Calculated properties

When gaseous InCp3⁺ (doublet, cation of: tris(cyclopentadienyl)indium) is calculated with ωB97X-D3(BJ), the minimum center–ligand bond length r(In–C) is 2.146 Å, the longest In–C distance from the central atom to a ligand is 3.709 Å, the smallest Cp-In-Cp angle is 104 degrees and the largest Cp-In-Cp angle is 144 degrees.